Simulation summary

Crystal	Space group	Case	Functional	Result
Cd₂Ge₂As₃N	C2	-	r2SCAN+rVV10	work of adhesion to the MgO(001) surface from r2SCAN with the rVV10 van der Waals correction 0.38 J/m^2; wetting ratio with the (001) surface of MgO calculated using r2SCAN with rVV10 nonlocal correlation 0.22
CoNi₂	Cmcm	-	r2SCAN+rVV10	work of adhesion to the MgO(001) surface from r2SCAN with the rVV10 van der Waals correction 1.05 J/m^2; specific interfacial energy σ with the (001) face of MgO calculated using r2SCAN+rVV10 2.77 J/m^2; wetting ratio with the (001) surface of MgO calculated using r2SCAN with rVV10 nonlocal correlation 0.21
Hf₂ZnN	Cmcm	-	r2SCAN+rVV10	work of adhesion to the MgO(001) surface from r2SCAN with the rVV10 van der Waals correction 1.47 J/m^2
dititanium carbide	P4₂/mnm	-	r2SCAN+rVV10	work of adhesion to the MgO(001) surface from r2SCAN with the rVV10 van der Waals correction 1.46 J/m^2; wetting ratio with the (001) surface of MgO calculated using r2SCAN with rVV10 nonlocal correlation 0.29
LaY₂Au₃	P2₁/m	partner: MgO(001), face: (0 0 1)	r2SCAN+rVV10	work of adhesion to the MgO(001) surface from r2SCAN with the rVV10 van der Waals correction 0.71 J/m^2; wetting ratio with the (001) surface of MgO calculated using r2SCAN with rVV10 nonlocal correlation 0.32; specific interfacial energy σ with the (001) face of MgO calculated using r2SCAN+rVV10 1.66 J/m^2